DFT results

We ran r2SCAN ΔSCF on r2SCAN+rVV10 geometries on a Sb atom (in C2H7NOSb; bonded to O and N, and to O of the surface) of the adsorbed product of the step O-Sb(NMe2)2* + H2O → O-Sb(NMe2)(OH)* + HNMe2 (earlier: Sb(NMe2)3 binds at O-H and loses NMe2 as HNMe2) on α-cristobalite SiO₂(101) surface with 4.9 single silanol groups per nm² (coverage 0.61 per nm²) (remark: its lab check passed, but had no case like this; its calibration, in a metal, may not carry over; the product may have lower forms; less sure, as electrons probably drifted into a level that the hole pulls down) and found that its binding energy Eb of the antimony 3d5/2 level with respect to the vacuum level of the surface without adsorbates (calibrated to one measured line) is 536.56 eV.